Relaxed structures from a DFT study of O3 adsorbed on Ir(111) precovered with 1.9 hfac per nm²

They can include metastable forms and reference structures, such as a clean host or a free molecule. Learned potentials proposed many of the starting structures, and made any amorphous part.

A slab (C15F18H3Ir150O9), relaxed in rev-vdW-DF2 with the first 100 atoms held:
195
Lattice="13.643 0 0 -6.8215 11.8152 0 0 0 30" pbc="T T F"
Ir 1.364 0.788 6
Ir 4.093 0.788 6
Ir 6.821 0.788 6
Ir 9.55 0.788 6
Ir 12.279 0.788 6
Ir 0 3.151 6
Ir 2.729 3.151 6
Ir 5.457 3.151 6
Ir 8.186 3.151 6
Ir 10.914 3.151 6
Ir -1.364 5.514 6
Ir 1.364 5.514 6
Ir 4.093 5.514 6
Ir 6.822 5.514 6
Ir 9.55 5.514 6
Ir -2.729 7.877 6
Ir 0 7.877 6
Ir 2.729 7.877 6
Ir 5.457 7.877 6
Ir 8.186 7.877 6
Ir -4.093 10.24 6
Ir -1.364 10.24 6
Ir 1.364 10.24 6
Ir 4.093 10.24 6
Ir 6.822 10.24 6
Ir 0 0 8.228
Ir 2.729 0 8.228
Ir 5.457 0 8.228
Ir 8.186 0 8.228
Ir 10.914 0 8.228
Ir -1.364 2.363 8.228
Ir 1.364 2.363 8.228
Ir 4.093 2.363 8.228
Ir 6.822 2.363 8.228
Ir 9.55 2.363 8.228
Ir -2.729 4.726 8.228
Ir 0 4.726 8.228
Ir 2.729 4.726 8.228
Ir 5.457 4.726 8.228
Ir 8.186 4.726 8.228
Ir -4.093 7.089 8.228
Ir -1.364 7.089 8.228
Ir 1.364 7.089 8.228
Ir 4.093 7.089 8.228
Ir 6.821 7.089 8.228
Ir -5.457 9.452 8.228
Ir -2.729 9.452 8.228
Ir 0 9.452 8.228
Ir 2.729 9.452 8.228
Ir 5.457 9.452 8.228
Ir 0 1.575 10.456
Ir 2.729 1.575 10.456
Ir 5.457 1.575 10.456
Ir 8.186 1.575 10.456
Ir 10.914 1.575 10.456
Ir -1.364 3.938 10.456
Ir 1.364 3.938 10.456
Ir 4.093 3.938 10.456
Ir 6.822 3.938 10.456
Ir 9.55 3.938 10.456
Ir -2.729 6.301 10.456
Ir 0 6.301 10.456
Ir 2.729 6.301 10.456
Ir 5.457 6.301 10.456
Ir 8.186 6.301 10.456
Ir -4.093 8.665 10.456
Ir -1.364 8.665 10.456
Ir 1.364 8.665 10.456
Ir 4.093 8.665 10.456
Ir 6.821 8.665 10.456
Ir -5.457 11.027 10.456
Ir -2.729 11.027 10.456
Ir 0 11.027 10.456
Ir 2.729 11.027 10.456
Ir 5.457 11.027 10.456
Ir 1.364 0.788 12.684
Ir 4.093 0.788 12.684
Ir 6.821 0.788 12.684
Ir 9.55 0.788 12.684
Ir 12.279 0.788 12.684
Ir 0 3.151 12.684
Ir 2.729 3.151 12.684
Ir 5.457 3.151 12.684
Ir 8.186 3.151 12.684
Ir 10.914 3.151 12.684
Ir -1.364 5.514 12.684
Ir 1.364 5.514 12.684
Ir 4.093 5.514 12.684
Ir 6.822 5.514 12.684
Ir 9.55 5.514 12.684
Ir -2.729 7.877 12.684
Ir 0 7.877 12.684
Ir 2.729 7.877 12.684
Ir 5.457 7.877 12.684
Ir 8.186 7.877 12.684
Ir -4.093 10.24 12.684
Ir -1.364 10.24 12.684
Ir 1.364 10.24 12.684
Ir 4.093 10.24 12.684
Ir 6.822 10.24 12.684
Ir 5.454 0.02 14.902
Ir -1.361 2.368 14.888
Ir 1.367 2.371 14.912
Ir 4.094 2.372 14.902
Ir 6.811 2.374 14.906
Ir 9.543 2.354 14.883
Ir -0.003 4.713 14.92
Ir 2.728 4.719 14.923
Ir 5.448 4.733 14.896
Ir 8.17 4.724 14.891
Ir 10.916 4.719 14.882
Ir -4.091 7.085 14.899
Ir -1.365 7.086 14.943
Ir 1.362 7.086 14.895
Ir 4.104 7.103 14.936
Ir 6.809 7.1 14.912
Ir 2.738 9.447 14.904
Ir -5.453 9.463 14.895
Ir 5.469 9.459 14.902
Ir -6.814 11.809 14.922
Ir -4.084 11.801 14.943
Ir 1.337 11.798 14.929
Ir 4.104 11.812 14.895
Ir -2.698 9.459 14.953
Ir -0.03 9.454 14.96
Ir 2.725 6.324 17.05
Ir 8.195 6.32 17.041
Ir -4.124 8.644 17.044
Ir -0.033 1.585 17.073
Ir 2.719 1.587 17.053
Ir 5.476 1.635 17.094
Ir 8.193 1.588 17.069
Ir 10.908 1.581 17.065
Ir 9.523 3.897 17.053
Ir -2.781 6.249 17.079
Ir 0.053 6.255 17.133
Ir 5.48 6.343 17.096
Ir 1.39 8.657 17.066
Ir 4.048 8.691 17.117
Ir -5.455 11.071 17.13
Ir 2.71 11.06 17.061
Ir -1.394 3.927 17.188
Ir 1.364 3.916 17.16
Ir 4.093 3.943 17.155
Ir 6.832 3.992 17.192
Ir -1.371 8.588 17.192
Ir 6.857 8.685 17.15
Ir -2.704 11.034 17.161
Ir -0.006 11.033 17.192
Ir 5.428 11.031 17.193
O -2.644 5.748 19.024
O 5.892 6.002 19.035
O -1.441 8.531 18.958
O -2.081 11.001 19.026
O -0.681 11.023 19.044
C 6.104 4.645 19.11
C -1.572 4.894 19.091
O 4.204 9.222 19.051
C 5.287 10.071 19.116
O 5.27 1.656 19.164
C 4.695 3.974 19.229
C -0.29 5.793 19.205
C 6.567 9.182 19.227
O -5.278 10.794 19.204
O 1.511 4.201 19.257
C 4.733 2.624 19.746
H -0.575 6.715 19.731
C 7.769 9.822 19.731
H 4.049 4.631 19.821
C 0.875 5.159 19.769
H 6.319 8.268 19.788
F 8.218 5.09 20.134
F 3.915 11.746 20.149
F 10.677 3.278 20.184
C -1.797 3.939 20.285
C 7.07 4.401 20.29
C 5.05 11.031 20.302
F -0.806 3.022 20.398
F 7.382 3.091 20.44
F 12.896 0.089 20.461
F -4.575 8.09 20.634
F 2.792 1.856 20.824
F 2.716 6.109 20.922
C -5.191 9.245 20.994
C 4.066 2.245 21.091
C 1.451 5.654 21.12
F -1.821 4.646 21.444
F 6.502 4.814 21.45
F -4.28 10.083 21.493
F 4.937 10.331 21.456
F 0.729 6.655 21.642
F 4.707 1.234 21.685
F 4.021 3.29 21.935
F 7.547 8.959 21.949
F 1.495 4.644 22.004

A slab (C15F18H3Ir150O9), relaxed in rev-vdW-DF2 with the first 100 atoms held:
195
Lattice="13.643 0 0 -6.8215 11.8152 0 0 0 30" pbc="T T F"
Ir 1.364 0.788 6
Ir 4.093 0.788 6
Ir 6.821 0.788 6
Ir 9.55 0.788 6
Ir 12.279 0.788 6
Ir 0 3.151 6
Ir 2.729 3.151 6
Ir 5.457 3.151 6
Ir 8.186 3.151 6
Ir 10.914 3.151 6
Ir -1.364 5.514 6
Ir 1.364 5.514 6
Ir 4.093 5.514 6
Ir 6.822 5.514 6
Ir 9.55 5.514 6
Ir -2.729 7.877 6
Ir 0 7.877 6
Ir 2.729 7.877 6
Ir 5.457 7.877 6
Ir 8.186 7.877 6
Ir -4.093 10.24 6
Ir -1.364 10.24 6
Ir 1.364 10.24 6
Ir 4.093 10.24 6
Ir 6.822 10.24 6
Ir 0 0 8.228
Ir 2.729 0 8.228
Ir 5.457 0 8.228
Ir 8.186 0 8.228
Ir 10.914 0 8.228
Ir -1.364 2.363 8.228
Ir 1.364 2.363 8.228
Ir 4.093 2.363 8.228
Ir 6.822 2.363 8.228
Ir 9.55 2.363 8.228
Ir -2.729 4.726 8.228
Ir 0 4.726 8.228
Ir 2.729 4.726 8.228
Ir 5.457 4.726 8.228
Ir 8.186 4.726 8.228
Ir -4.093 7.089 8.228
Ir -1.364 7.089 8.228
Ir 1.364 7.089 8.228
Ir 4.093 7.089 8.228
Ir 6.821 7.089 8.228
Ir -5.457 9.452 8.228
Ir -2.729 9.452 8.228
Ir 0 9.452 8.228
Ir 2.729 9.452 8.228
Ir 5.457 9.452 8.228
Ir 0 1.575 10.456
Ir 2.729 1.575 10.456
Ir 5.457 1.575 10.456
Ir 8.186 1.575 10.456
Ir 10.914 1.575 10.456
Ir -1.364 3.938 10.456
Ir 1.364 3.938 10.456
Ir 4.093 3.938 10.456
Ir 6.822 3.938 10.456
Ir 9.55 3.938 10.456
Ir -2.729 6.301 10.456
Ir 0 6.301 10.456
Ir 2.729 6.301 10.456
Ir 5.457 6.301 10.456
Ir 8.186 6.301 10.456
Ir -4.093 8.665 10.456
Ir -1.364 8.665 10.456
Ir 1.364 8.665 10.456
Ir 4.093 8.665 10.456
Ir 6.821 8.665 10.456
Ir -5.457 11.027 10.456
Ir -2.729 11.027 10.456
Ir 0 11.027 10.456
Ir 2.729 11.027 10.456
Ir 5.457 11.027 10.456
Ir 1.364 0.788 12.684
Ir 4.093 0.788 12.684
Ir 6.821 0.788 12.684
Ir 9.55 0.788 12.684
Ir 12.279 0.788 12.684
Ir 0 3.151 12.684
Ir 2.729 3.151 12.684
Ir 5.457 3.151 12.684
Ir 8.186 3.151 12.684
Ir 10.914 3.151 12.684
Ir -1.364 5.514 12.684
Ir 1.364 5.514 12.684
Ir 4.093 5.514 12.684
Ir 6.822 5.514 12.684
Ir 9.55 5.514 12.684
Ir -2.729 7.877 12.684
Ir 0 7.877 12.684
Ir 2.729 7.877 12.684
Ir 5.457 7.877 12.684
Ir 8.186 7.877 12.684
Ir -4.093 10.24 12.684
Ir -1.364 10.24 12.684
Ir 1.364 10.24 12.684
Ir 4.093 10.24 12.684
Ir 6.822 10.24 12.684
Ir 1.36 2.357 14.841
Ir 2.73 0.015 14.9
Ir 5.443 0.007 14.936
Ir 8.188 0.016 14.928
Ir 10.907 0 14.91
Ir 4.113 2.367 14.924
Ir 6.825 2.368 14.909
Ir 12.272 2.352 14.945
Ir -2.723 4.717 14.902
Ir -0.001 4.722 14.914
Ir 2.734 4.716 14.909
Ir 5.46 4.72 14.892
Ir 8.195 4.705 14.918
Ir -4.08 7.079 14.88
Ir -1.368 7.073 14.91
Ir 1.349 7.083 14.9
Ir 4.092 7.109 14.905
Ir 6.831 7.098 14.876
Ir -5.461 9.484 14.912
Ir -2.728 9.48 14.915
Ir -0.011 9.458 14.879
Ir 2.733 9.458 14.895
Ir 5.444 9.468 14.92
Ir 9.552 2.359 14.971
Ir -6.818 11.808 14.952
Ir 2.725 6.308 17.043
Ir 5.473 6.332 17.041
Ir 8.158 6.339 17.05
Ir -4.095 8.599 17.041
Ir 1.335 8.664 17.045
Ir 8.179 1.526 17.104
Ir 0.021 1.572 17.11
Ir 2.769 1.6 17.088
Ir 10.952 1.595 17.11
Ir -1.351 3.96 17.14
Ir 1.375 3.96 17.088
Ir 4.096 3.966 17.108
Ir 6.8 3.982 17.146
Ir 9.506 3.965 17.107
Ir 0.012 6.33 17.127
Ir 4.105 8.639 17.127
Ir -1.375 8.652 17.073
Ir 6.816 8.663 17.069
Ir -0.017 10.972 17.061
Ir 5.483 1.574 17.182
Ir -2.76 6.296 17.186
Ir -5.434 10.965 17.188
Ir -2.754 11 17.186
Ir 2.69 10.973 17.151
Ir 5.436 11.051 17.199
O 1.404 2.363 18.405
O 7.698 1.446 19.042
O 9.654 4.484 19.044
O -4.793 10.964 19.049
O 11.237 1.204 19.052
C 6.409 1.939 19.115
C -2.905 5.338 19.107
O -3.398 10.982 19.055
C 4.639 11.659 19.125
C 6.53 3.486 19.228
O 4.226 4.216 19.195
C -1.635 4.443 19.228
O 0.157 6.061 19.209
O 3.789 8.627 19.211
C 3.244 10.981 19.234
C 5.375 4.223 19.706
C -0.423 5.068 19.72
C 3.189 9.612 19.711
H -1.888 3.527 19.78
H 7.445 3.739 19.784
H 2.56 11.643 19.785
F 9.334 6.973 20.157
F -1.033 11.727 20.22
F -0.142 0.356 20.259
C 5.732 1.254 20.32
C -3.141 6.308 20.285
C 5.573 11.413 20.329
F -2.151 7.224 20.401
F 5.949 10.114 20.426
F 4.439 1.624 20.458
F 6.606 5.948 20.756
F 1.087 9.844 20.778
C 5.539 5.136 20.947
C 2.306 9.282 20.942
C 0.258 4.534 21.007
F 1.587 4.708 20.951
F 4.456 5.895 21.146
F 2.15 7.961 21.093
F 0.001 3.225 21.18
F 6.376 1.598 21.466
F -3.193 5.616 21.451
F 4.932 11.734 21.483
F 5.764 4.395 22.049
F -0.222 5.211 22.073
F 2.859 9.786 22.063

A slab (C15F18H3Ir150O9), relaxed in rev-vdW-DF2 with the first 100 atoms held:
195
Lattice="13.643 0 0 -6.8215 11.8152 0 0 0 30" pbc="T T F"
Ir 1.364 0.788 6
Ir 4.093 0.788 6
Ir 6.821 0.788 6
Ir 9.55 0.788 6
Ir 12.279 0.788 6
Ir 0 3.151 6
Ir 2.729 3.151 6
Ir 5.457 3.151 6
Ir 8.186 3.151 6
Ir 10.914 3.151 6
Ir -1.364 5.514 6
Ir 1.364 5.514 6
Ir 4.093 5.514 6
Ir 6.822 5.514 6
Ir 9.55 5.514 6
Ir -2.729 7.877 6
Ir 0 7.877 6
Ir 2.729 7.877 6
Ir 5.457 7.877 6
Ir 8.186 7.877 6
Ir -4.093 10.24 6
Ir -1.364 10.24 6
Ir 1.364 10.24 6
Ir 4.093 10.24 6
Ir 6.822 10.24 6
Ir 0 0 8.228
Ir 2.729 0 8.228
Ir 5.457 0 8.228
Ir 8.186 0 8.228
Ir 10.914 0 8.228
Ir -1.364 2.363 8.228
Ir 1.364 2.363 8.228
Ir 4.093 2.363 8.228
Ir 6.822 2.363 8.228
Ir 9.55 2.363 8.228
Ir -2.729 4.726 8.228
Ir 0 4.726 8.228
Ir 2.729 4.726 8.228
Ir 5.457 4.726 8.228
Ir 8.186 4.726 8.228
Ir -4.093 7.089 8.228
Ir -1.364 7.089 8.228
Ir 1.364 7.089 8.228
Ir 4.093 7.089 8.228
Ir 6.821 7.089 8.228
Ir -5.457 9.452 8.228
Ir -2.729 9.452 8.228
Ir 0 9.452 8.228
Ir 2.729 9.452 8.228
Ir 5.457 9.452 8.228
Ir 0 1.575 10.456
Ir 2.729 1.575 10.456
Ir 5.457 1.575 10.456
Ir 8.186 1.575 10.456
Ir 10.914 1.575 10.456
Ir -1.364 3.938 10.456
Ir 1.364 3.938 10.456
Ir 4.093 3.938 10.456
Ir 6.822 3.938 10.456
Ir 9.55 3.938 10.456
Ir -2.729 6.301 10.456
Ir 0 6.301 10.456
Ir 2.729 6.301 10.456
Ir 5.457 6.301 10.456
Ir 8.186 6.301 10.456
Ir -4.093 8.665 10.456
Ir -1.364 8.665 10.456
Ir 1.364 8.665 10.456
Ir 4.093 8.665 10.456
Ir 6.821 8.665 10.456
Ir -5.457 11.027 10.456
Ir -2.729 11.027 10.456
Ir 0 11.027 10.456
Ir 2.729 11.027 10.456
Ir 5.457 11.027 10.456
Ir 1.364 0.788 12.684
Ir 4.093 0.788 12.684
Ir 6.821 0.788 12.684
Ir 9.55 0.788 12.684
Ir 12.279 0.788 12.684
Ir 0 3.151 12.684
Ir 2.729 3.151 12.684
Ir 5.457 3.151 12.684
Ir 8.186 3.151 12.684
Ir 10.914 3.151 12.684
Ir -1.364 5.514 12.684
Ir 1.364 5.514 12.684
Ir 4.093 5.514 12.684
Ir 6.822 5.514 12.684
Ir 9.55 5.514 12.684
Ir -2.729 7.877 12.684
Ir 0 7.877 12.684
Ir 2.729 7.877 12.684
Ir 5.457 7.877 12.684
Ir 8.186 7.877 12.684
Ir -4.093 10.24 12.684
Ir -1.364 10.24 12.684
Ir 1.364 10.24 12.684
Ir 4.093 10.24 12.684
Ir 6.822 10.24 12.684
Ir -2.737 9.453 14.84
Ir 5.468 0.015 14.926
Ir 8.18 0.007 14.893
Ir 10.926 0.003 14.875
Ir 1.388 2.348 14.913
Ir 4.093 2.347 14.936
Ir -1.367 2.381 14.88
Ir 6.826 2.366 14.909
Ir 9.539 2.379 14.92
Ir -2.733 4.736 14.901
Ir -0.016 4.731 14.91
Ir 2.729 4.713 14.882
Ir 5.475 4.72 14.927
Ir -1.368 7.091 14.915
Ir 1.351 7.079 14.901
Ir 4.099 7.088 14.895
Ir 6.819 7.084 14.909
Ir 9.538 7.089 14.947
Ir 2.745 9.441 14.905
Ir 5.463 9.43 14.92
Ir -5.46 9.459 14.949
Ir -0.007 9.463 14.911
Ir -6.794 11.795 14.912
Ir -4.08 11.811 14.897
Ir 8.186 4.731 14.97
Ir 10.93 1.532 17.048
Ir -0.055 1.609 17.041
Ir 2.716 6.277 17.044
Ir 1.363 8.663 17.04
Ir 2.761 11.029 17.041
Ir 1.347 3.937 17.068
Ir 9.552 3.888 17.105
Ir 4.037 3.953 17.066
Ir 6.784 3.961 17.101
Ir -2.704 6.304 17.137
Ir 0.027 6.3 17.128
Ir 5.398 6.3 17.145
Ir 8.219 6.325 17.116
Ir -4.085 8.692 17.109
Ir -1.337 8.665 17.095
Ir 4.073 8.688 17.131
Ir -2.692 11.047 17.088
Ir 0.022 11.023 17.111
Ir 5.452 11.025 17.065
Ir 8.207 1.538 17.151
Ir 2.695 1.571 17.182
Ir 5.467 1.61 17.185
Ir -1.385 3.914 17.192
Ir 6.835 8.636 17.188
Ir -5.499 11.082 17.197
O -2.703 9.474 18.408
O 6.473 3.593 19.041
O 10.066 3.76 19.044
O 2.352 1.03 19.055
C 6.246 2.232 19.117
C -2.295 4.267 19.109
O 8.032 6.786 19.059
C 6.965 7.654 19.119
O -5.164 11.633 19.053
C 7.643 1.553 19.23
C -2.429 5.816 19.227
O -0.13 6.553 19.209
C 5.679 6.772 19.22
O 3.915 8.417 19.218
O 0.3 11.009 19.201
C 7.691 0.187 19.717
C -1.278 6.545 19.723
C 4.494 7.428 19.736
H 8.322 2.216 19.788
H 5.925 5.856 19.775
H -3.348 6.058 19.779
F 12.057 2.229 20.154
F 4.188 2.74 20.223
C 5.313 2.002 20.324
C -1.579 3.573 20.288
C 7.184 8.597 20.323
F -5.222 9.116 20.325
F 6.29 9.615 20.347
F -0.291 3.972 20.413
F 4.968 0.702 20.462
F 9.856 0.169 20.643
F 2.597 6.373 20.662
C 3.79 6.912 21.017
C -1.397 7.39 21.018
F -0.539 8.421 20.998
C 1.746 11.691 20.956
F -2.645 7.871 21.163
F 1.675 10.403 21.305
F 5.936 2.379 21.47
F -2.211 3.868 21.451
F 7.025 7.904 21.485
F 4.507 5.967 21.646
F 3.563 7.925 21.868
F 8.207 0.637 22.006
F -1.111 6.61 22.083

A slab (C15F18H3Ir150O9), relaxed in rev-vdW-DF2 with the first 100 atoms held:
195
Lattice="13.643 0 0 -6.8215 11.8152 0 0 0 30" pbc="T T F"
Ir 1.364 0.788 6
Ir 4.093 0.788 6
Ir 6.821 0.788 6
Ir 9.55 0.788 6
Ir 12.279 0.788 6
Ir 0 3.151 6
Ir 2.729 3.151 6
Ir 5.457 3.151 6
Ir 8.186 3.151 6
Ir 10.914 3.151 6
Ir -1.364 5.514 6
Ir 1.364 5.514 6
Ir 4.093 5.514 6
Ir 6.822 5.514 6
Ir 9.55 5.514 6
Ir -2.729 7.877 6
Ir 0 7.877 6
Ir 2.729 7.877 6
Ir 5.457 7.877 6
Ir 8.186 7.877 6
Ir -4.093 10.24 6
Ir -1.364 10.24 6
Ir 1.364 10.24 6
Ir 4.093 10.24 6
Ir 6.822 10.24 6
Ir 0 0 8.228
Ir 2.729 0 8.228
Ir 5.457 0 8.228
Ir 8.186 0 8.228
Ir 10.914 0 8.228
Ir -1.364 2.363 8.228
Ir 1.364 2.363 8.228
Ir 4.093 2.363 8.228
Ir 6.822 2.363 8.228
Ir 9.55 2.363 8.228
Ir -2.729 4.726 8.228
Ir 0 4.726 8.228
Ir 2.729 4.726 8.228
Ir 5.457 4.726 8.228
Ir 8.186 4.726 8.228
Ir -4.093 7.089 8.228
Ir -1.364 7.089 8.228
Ir 1.364 7.089 8.228
Ir 4.093 7.089 8.228
Ir 6.821 7.089 8.228
Ir -5.457 9.452 8.228
Ir -2.729 9.452 8.228
Ir 0 9.452 8.228
Ir 2.729 9.452 8.228
Ir 5.457 9.452 8.228
Ir 0 1.575 10.456
Ir 2.729 1.575 10.456
Ir 5.457 1.575 10.456
Ir 8.186 1.575 10.456
Ir 10.914 1.575 10.456
Ir -1.364 3.938 10.456
Ir 1.364 3.938 10.456
Ir 4.093 3.938 10.456
Ir 6.822 3.938 10.456
Ir 9.55 3.938 10.456
Ir -2.729 6.301 10.456
Ir 0 6.301 10.456
Ir 2.729 6.301 10.456
Ir 5.457 6.301 10.456
Ir 8.186 6.301 10.456
Ir -4.093 8.665 10.456
Ir -1.364 8.665 10.456
Ir 1.364 8.665 10.456
Ir 4.093 8.665 10.456
Ir 6.821 8.665 10.456
Ir -5.457 11.027 10.456
Ir -2.729 11.027 10.456
Ir 0 11.027 10.456
Ir 2.729 11.027 10.456
Ir 5.457 11.027 10.456
Ir 1.364 0.788 12.684
Ir 4.093 0.788 12.684
Ir 6.821 0.788 12.684
Ir 9.55 0.788 12.684
Ir 12.279 0.788 12.684
Ir 0 3.151 12.684
Ir 2.729 3.151 12.684
Ir 5.457 3.151 12.684
Ir 8.186 3.151 12.684
Ir 10.914 3.151 12.684
Ir -1.364 5.514 12.684
Ir 1.364 5.514 12.684
Ir 4.093 5.514 12.684
Ir 6.822 5.514 12.684
Ir 9.55 5.514 12.684
Ir -2.729 7.877 12.684
Ir 0 7.877 12.684
Ir 2.729 7.877 12.684
Ir 5.457 7.877 12.684
Ir 8.186 7.877 12.684
Ir -4.093 10.24 12.684
Ir -1.364 10.24 12.684
Ir 1.364 10.24 12.684
Ir 4.093 10.24 12.684
Ir 6.822 10.24 12.684
Ir 0.007 0.005 14.891
Ir 2.739 0.001 14.877
Ir 10.911 0.01 14.902
Ir 1.373 2.359 14.916
Ir 4.079 2.36 14.94
Ir 6.813 2.355 14.881
Ir 9.553 2.357 14.898
Ir 12.248 2.357 14.923
Ir -0.009 4.739 14.909
Ir 2.74 4.727 14.909
Ir 8.184 4.723 14.873
Ir 10.9 4.723 14.925
Ir -4.088 7.096 14.892
Ir -1.367 7.084 14.927
Ir 1.368 7.073 14.93
Ir 4.087 7.075 14.896
Ir 6.807 7.08 14.888
Ir 0.002 9.441 14.895
Ir 5.437 9.445 14.904
Ir -5.452 9.451 14.912
Ir 2.741 9.453 14.941
Ir -1.379 11.799 14.91
Ir 1.388 11.796 14.902
Ir 5.467 4.71 14.961
Ir -2.731 9.453 14.951
Ir 8.159 6.314 17.039
Ir 6.829 8.691 17.043
Ir 5.496 11.048 17.047
Ir 8.132 1.548 17.087
Ir -0.022 1.59 17.073
Ir 2.685 1.601 17.146
Ir 5.467 1.558 17.052
Ir -1.371 3.948 17.07
Ir 1.332 3.935 17.058
Ir 4.119 3.922 17.124
Ir 6.858 3.95 17.115
Ir 9.541 4.014 17.084
Ir -4.124 8.661 17.104
Ir 1.362 8.678 17.052
Ir 4.118 8.691 17.108
Ir -5.464 11.046 17.065
Ir -2.71 11.018 17.146
Ir 0.011 11.028 17.063
Ir 2.719 11.035 17.128
Ir -2.741 6.329 17.188
Ir 0.002 6.29 17.163
Ir 2.733 6.277 17.154
Ir 5.466 6.349 17.185
Ir -1.323 8.668 17.155
Ir 10.907 1.597 17.323
O 8.318 3.638 18.821
C 8.494 2.238 19.023
O -3.994 8.127 19.039
O 4.497 8.309 19.041
O 2.614 1.306 19.105
C 4.734 6.955 19.108
C -2.907 7.286 19.102
O -2.988 11.13 19.103
O 3.011 11.323 19.119
O 3.883 3.898 19.186
C 3.341 6.246 19.229
C -1.651 8.207 19.227
C 10.525 0.637 19.311
C 9.959 1.96 19.253
O 0.153 6.612 19.264
O -4.284 11.709 19.388
H 10.492 2.741 19.81
C 3.373 4.894 19.755
H 2.686 6.892 19.824
C -0.453 7.603 19.753
H -1.944 9.115 19.77
F 5.631 11.162 19.91
F 6.3 2.244 19.993
F 6.848 7.414 20.126
C 7.569 1.805 20.177
C 11.712 0.425 20.268
F 7.524 0.468 20.328
F 12.535 1.495 20.329
F -2.188 5.332 20.328
F 9.317 5.778 20.304
C -3.106 6.335 20.305
C 5.706 6.716 20.282
F 6.028 5.405 20.416
F 1.405 4.193 20.827
F 1.477 8.557 20.755
C 0.206 8.176 21.035
C 2.688 4.55 21.1
F 8.014 2.338 21.343
F 5.141 7.112 21.448
F 11.237 0.194 21.509
F -2.964 7.023 21.469
F -0.45 9.246 21.509
F 3.296 3.529 21.711
F 2.663 5.605 21.932
F 0.243 7.232 21.992
